First-principles data

With G₀W₀@r2SCAN, we obtain for YIn3S6 (P21/m) (start: r²SCAN) a minimum direct gap from r²SCAN-based G₀W₀ of 2.41 eV and a ΔEg (direct minus fundamental, G0W0 from r²SCAN) of 0.23 eV.